Crystal, Space group, System, Method, Result
AuTe2Cl, Cmcm, temperature: 300, r²SCAN, intrinsic Seebeck coefficient S at room temperature (consensus of both scattering models) 0 uV/K
KBaSb, #194, -, G0W0 from r2SCAN (with r2SCAN's spin-orbit coupling added), computed minimum direct band gap (G0W0+SOC) 1.32 eV; smallest vertical gap minus band gap by single-shot GW including spin-orbit effects 0.24 eV